[r²SCAN-D4/SMD//B3LYP-D4] wet-etch step in which HF and H3O⁺ in water jointly break the Si-O bond of the SiO2 cluster model Si(OH)F2-OSi(OH)3, explicit solvation by 3 extra waters, 1 molar etchant in preassociated form, associative channel (remark: this method missed its lab check; the change with temperature is unreliable): log₁₀(k_TST/s⁻¹) per bond (80 °C, [preassociated etchant] = 1 M) = 5.6
[r²SCAN + T-matrix and Boltzmann transport] wurtzite GaN (P63mc), interstitial zinc atom (Zn_i), charge state +2, free-carrier scattering neglected, directionally averaged (remark: this method missed its lab check on dopants that give free carriers; the defect's scattering is probably a little low): phonon thermal conductivity at 300 K and a defect density of 1 × 10¹⁷ cm⁻³ = 240 W m⁻¹ K⁻¹, lattice thermal conductivity (LTC) with 1 × 10^18 defects/cm^3 at T = 300 K = 234 W m⁻¹ K⁻¹, lattice thermal conductivity at 300 K for a defect concentration of 1 × 10¹⁹ cm⁻³ = 193 W m⁻¹ K⁻¹, lattice contribution to the thermal conductivity at 300 K with 1 × 10²⁰ defects per cm³ = 99.2 W m⁻¹ K⁻¹, κL at 300 K with 1 × 10²¹ defects/cm³ = 37.3 W m⁻¹ K⁻¹
[RPBE//r²SCAN+rVV10] bare Pt(111) slab, MoOF4 adsorbed, 1.07 nm² of surface per supercell (remark: not checked against measurements; its electronic state is in doubt): non-dissociative adsorption energy (negative if bound) = 0.41 eV
[PBE0-D3(BJ)//ωB97X-D3(BJ)] gas-phase dissociative electron attachment e⁻ + AlMe2(NSi2H6) → AlMe(NSi2H6)⁻ + CH3 (remark: not checked against measurements): thermodynamic threshold energy at 0 K = 2.08 eV
[DLPNO-CCSD(T)/CBS//B3LYP-D4 plus ωB97M-V/SMD solvation] oxidation of the Si–H bond in the silicon cluster model SiH(SiH3)2–H by aqueous H2O2, stepwise oxidative pathway, 1 M etchant, 3 added explicit waters (remark: this method missed its lab check; in ωB97M-V/SMD it lies below a neighboring minimum, so is no barrier from that side): ΔG‡(TS1) relative to separated reactants (Si–O formation + 2 H transfers, 25 °C) = 124.7 kJ/mol
[rev-vdW-DF2] SiH2F_ads → SiHF_ads + H_ads on silicon-terminated tetragonal WSi2(112) (remark: not checked against measurements; the surface itself rearranges): reaction energy relative to isolated adsorbed species, without coadsorbate interactions = -0.39 eV
[LDA on r²SCAN+rVV10 geometries] freestanding HfO2 membrane with (001) faces and 3 cation layers, derived from the polar oIII polymorph (Pca2_1), polar axis [001], no adsorbates (remark: not checked against measurements): E_rel of the parent crystal (reference: bulk monoclinic P21/c) = 48.6 meV per cation
[DFT-r2SCAN] a-InGaZnO4 (cooling rate 270 K/ps), In atom (bonded to 5 O; 3.35 Å from the defect) at an O vacancy (charge 0; the missing O was bonded to 2 Ga and 1 Zn; nearest metals Zn at 1.6 Å, Ga at 1.8 Å, Ga at 1.8 Å, Zn at 3.2 Å and In at 3.4 Å) (remark: such values missed their lab check, which had only other elements; a learned potential made the glass): nuclear quadrupole interaction constant C_Q(¹¹⁵In) = 187 MHz, electric field gradient asymmetry parameter = 0.85
[r²SCAN+rVV10 in VASP] pyridine adsorbed on bare cubic TaN(100), distorted, adsorbed without dissociation, 0.65/nm² (remark: this method missed its lab check; the thin slab distorts; the surface is metastable, as it has a lower form): adsorption energy, negative when adsorption is favourable = -2.53 eV
[r²SCAN+SOC + Boltzmann transport] NiAs-type IrSn (P63/mmc) (remark: the same calculation in r2SCAN missed its lab check): electron-phonon resistivity at 295 K along [100] = 9.87 μΩ·cm, ρph along the c axis at 295 K = 22.1 μΩ·cm, orientationally averaged phonon-limited resistivity at 295 K = 12.1 μΩ·cm
[RPBE] adsorbed Ni monomer on Cu(111) stretched biaxially by 1.5% (remark: not checked against measurements): Ea for hopping along the fast-diffusion direction = 0.046 eV
[optB88-vdW//rev-vdW-DF2] CoSi2 (Fm-3m), (310) face (remark: not checked against measurements): specific surface energy = 2.14 J m-2
[DFT-r2SCAN] Sc-site S at the [001] symmetric tilt Σ5 (310) boundary in the L1₂ intermetallic Al3Sc, substitutional at a Sc site 2.5 Å from the GB plane, one solute per 1.06 nm² (remark: not checked against measurements; the solute relaxes over 1 Å off that site): E_seg vs. substitutional solute in bulk Al3Sc (E_seg < 0: segregation favored) = -1.74 eV
[scalar-relativistic ωB97M-V] isolated Cl⁰–Hg⁰ atom pair, lowest-energy electronic solution found, head-on encounter, energy as ECM (remark: not checked against measurements): distance of closest approach at 1 eV = 1.916 Å, distance of closest approach at 3 eV = 1.805 Å, distance of closest approach at 10 eV = 1.608 Å, distance of closest approach at 30 eV = 1.374 Å, distance of closest approach at 100 eV = 1.092 Å, distance of closest approach at 300 eV = 0.852 Å
[optB88-vdW//rev-vdW-DF2] the reaction Al(C2H5)(Cp)* → Al(Cp)* + C2H5* on Al-terminated γ-TiAl(110) (remark: this method puts whole depositions too far uphill): reaction energy relative to isolated adsorbed species, without coadsorbate interactions = -0.01 eV
[scalar-relativistic r²SCAN] pair of neutral Na atoms in vacuum, lowest-lying state found, classical elastic scattering, repulsive part of the interaction, vs. relative kinetic energy (remark: not checked against measurements): σm at 100 eV = 2.30 Å², σm at 300 eV = 1.17 Å², σm at 1000 eV = 0.467 Å², σm at 3000 eV = 0.186 Å²
[r²SCAN+rVV10] shorted metal-ferroelectric-metal structure of Pca2_1 Hf0.5Zr0.5O2(001) with Ir(110) as top and bottom electrodes, ferroelectric: ordered alloy, 8 cation layers, single domain, electrodes: FCC Ir strained to the ferroelectric, interfaces: abrupt, polarization reference: cubic fluorite (remark: the same calculation in HSE06 missed its lab check): electron Schottky barrier height with polarization pointing away from the interface = 2.27 eV, EC − EF at the interface that the polarisation points towards = 2.36 eV, φBp at the interface where P points from the electrode into the film = 2.33 eV, p-type Schottky barrier with polarisation pointing towards the interface = 2.24 eV
[HSE06 (partly with r²SCAN force constants) + T-matrix and Boltzmann transport] ZB InP, manganese replacing indium (Mn_In), charge state -1, 5 unpaired electrons, free-carrier scattering neglected, defect concentration 1 × 10²⁰ cm⁻³ (remark: the same calculation in r2SCAN missed its lab check on dopants that give free carriers; the defect's scattering is probably a little low; leaves out scattering by the defect's spin or reorientation; the change in the bonds probably reaches beyond the atoms calculated): lattice thermal conductivity κL at 200 K = 57.0 W m⁻¹ K⁻¹, lattice thermal conductivity κL at 400 K = 30.9 W m⁻¹ K⁻¹, lattice thermal conductivity κL at 600 K = 20.6 W m⁻¹ K⁻¹
[HSE06-D3(BJ)//r²SCAN+rVV10 with a ωB97M-V cluster correction] fluorine-passivated Si0.5Ge0.5(100)-2×1 surface with a single F bonded to every dimer atom, etch step (*GeF)(*Si)2SiF + HF(g) → (*GeF)(*Si)SiF2 + *SiH (HF breaking the Si-Si back bond), reacting Si initially bonded to F (1.60 Å), Si (2.35 Å), Si (2.36 Å) and Ge (2.47 Å), breaking the 2.36 Å bond, cell area 1.22 nm² (remark: not checked against measurements; one random arrangement of the alloy): reactant adsorption energy (negative if bound) = -0.51 eV, ΔE (separated reactants → product) = -0.92 eV
[optB88-vdW//r²SCAN+rVV10] amorphous Si3N4 film surface with NH2 and NH site densities of 4.3 and 4.3 nm⁻², respectively, reaction N-H* + Ru(tmm)(CO)3 → N-Ru(CO)3(tmm·H)* (Ru(tmm)(CO)3 = tricarbonyl(trimethylenemethane)ruthenium) at a full inhibitor layer of methanesulfonic acid (bound by MeSO3H + NH2* → CH3SO3* + NH3; 3.4 per nm²), 1.16 nm² of surface per supercell (remark: not checked against measurements; a higher saddle may lie on the way; from a constrained structure, not a true saddle; its edge-sharing tetrahedra may be unusually reactive; one patch of a glass that a learned potential made; the slab has a lower form; the true top may be higher): saddle-point energy relative to the isolated reactants = 2.14 eV, Ea from the adsorbed state = 2.95 eV, inhibitor-induced shift in transition-state energy (inhibited minus uninhibited surface, each at its best site) = 2.01 eV
[r²SCAN+rVV10] (101) face of alpha-cristobalite SiO2 with 2.4 O-bound trimethylsilyl groups and 2.4 OH groups per square nanometre, C atom (in a molecule with no bond to the surface; bonded to H and 2 C) of intact adsorbed acetylacetone (enol), adsorption density 0.61 nm⁻² (remark: one of several forms of this termination; at best metastable, as a reacted form is lower): interatomic distance between bonded C and H atoms = 1.08 Å, minimum C–C bond length = 1.37 Å, longest C–C bond = 1.42 Å, vertical position with respect to the top non-H surface atom prior to adsorption = 0.9 Å
[ωB97M-V//ωB97X-D3(BJ)] gaseous MoCpF, name: (cyclopentadienyl)fluoromolybdenum (remark: the singlet is spin-contaminated, so the true gap is probably about twice this): relative electronic energy of the singlet (triplet = 0) = 0.18 eV
[dielectric-dependent range-separated hybrid r²SCAN] Au adatom on freestanding monolayer 1T-PtSe2 (remark: depends on the cell's size; such values missed their lab check): transition level ε(-/0) measured from the VBM = 1.81 eV, transition level ε(-/0) measured down from the CBM = 0.66 eV, vacuum-referenced (0/-1) charge transition level = -4.63 eV
[RPBE on r²SCAN+rVV10 geometries] one lead atom on a free-standing graphene sheet with a double-vacancy defect (remark: the same calculation in r2SCAN+rVV10 missed its lab check; the highest hop lies on one face, not in the crossing): saddle-point energy for passing through, measured from the free-atom limit = -0.90 eV, energy change from an adatom on the pristine sheet to the transition state for crossing the sheet = -0.92 eV